When the (010) surface of SrTiSi2O7 in Cmcm (ending in Sr over 4 O) is calculated with DFT (r2SCAN), the vertical relaxation of surface strontium (negative towards the centre of the slab) is -0.46 Å.

We ran DFT (r2SCAN) on the (111) surface of beta-MoB in Cmcm (ending in B over Mo) and found that its vertical relaxation of surface boron (negative towards the centre of the slab) is -0.06 Å.